HSE06 on r2SCAN+rVV10 geometries predicts that a free-standing (010) film of 6 cation layers cut from polar orthorhombic (Pca21) HfO2 (polar axis c, with 2 NH3 taken up on each face per 26 Å² cell) (remark: not checked against measurements; sensitive to the arrangement of H; the k-mesh can miss a band edge) has an ionisation energy (mean of both faces) of 5.47 eV.

r2SCAN+rVV10 gives a slab model of the orthorhombic Pca21 Hf0.5Zr0.5O2 (001) surface (free-standing, 12 cation layers) (P ∥ c, alt. Hf/Zr planes, F⁻ ads. on (+) face, O swapped for F on (−) face, 1 each per 26 Å²) (remark: not checked against measurements; the k-mesh can miss a band edge) an ionisation energy (polarization's positive face) of 6.85 eV, an ionisation energy (polarization's negative face) of 7.31 eV, an electron affinity (polarization's positive face) of 2.68 eV, an electron affinity (polarization's negative face) of 3.14 eV and a calculated band gap (counting any surface states) of 4.17 eV.

r2SCAN+rVV10 gives a slab model of the orthorhombic Pca21 ZrO2 (100) surface (free-standing, 6 cation layers) (c as the polar axis, 1 O removed from each side per 26 Å² cell, 2 F added for every O removed) (remark: not checked against measurements; the k-mesh can miss a band edge) an ionisation energy (mean of both faces) of 8.30 eV, an electron affinity (mean of both faces) of 3.71 eV and a calculated band gap (counting any surface states) of 4.59 eV.

r2SCAN+rVV10 predicts that a substrate-free film of 8 cation planes cut parallel to (100) from a halite-type MgO crystal (Fm-3m) ((2×2) surface cell of 35 Å², 2 H2O adsorbed per side) (remark: not checked against measurements; sensitive to the arrangement of H; the k-mesh can miss a band edge) has an ionisation energy (mean of both faces) of 5.67 eV, an electron affinity (mean of both faces) of 1.44 eV and a calculated band gap (counting any surface states) of 4.22 eV.

one-shot HSE06 on r2SCAN+rVV10 orbitals and geometries predicts that a free-standing (112) film of 6 cation layers cut from anatase (I41/amd) TiO2 (with 1 × (O replaced by NH) on each face per 29 Å² cell) (remark: not checked against measurements; sensitive to the arrangement of H; the k-mesh can miss a band edge) has an ionisation energy (mean of both faces) of 7.12 eV.

one-shot HSE06 on r2SCAN+rVV10 orbitals and geometries gives an unsupported 6-cation-layer ZrO2 (-111) slab cleaved from the monoclinic P21/c phase (bare, doped with 1 Ti for Zr per 44 Å² cell, dopants in the second cation layer) (remark: not checked against measurements; the k-mesh can miss a band edge) an ionisation energy (face near the dopants) of 7.57 eV, an ionisation energy (far face) of 7.54 eV, an electron affinity (face near the dopants) of 2.68 eV, an electron affinity (far face) of 2.65 eV and a calculated band gap (counting any surface states) of 4.88 eV.